Calculated properties

Formula & Space group & Case & Functional & Longest O–neighbour distance in the first coordination sphere [angstrom] & out-of-plane strain normal to (001) [%] \\
\hline
monoclinic Hf2ZrO & Cc & biaxially strained by -0.5% in the (001) plane & r2SCAN meta-GGA & 2.269 & 0.364 \\